Cl1 F1 O6 P2 Te1 (space group P3) / rev-vdW-DF2 (remark: doubtful: the cell and its end members may not have kept one structure) / TeP2O6F2–TeP2O6Cl2 mixing energy (P-3 endmembers as reference) 1.472 meV atom⁻¹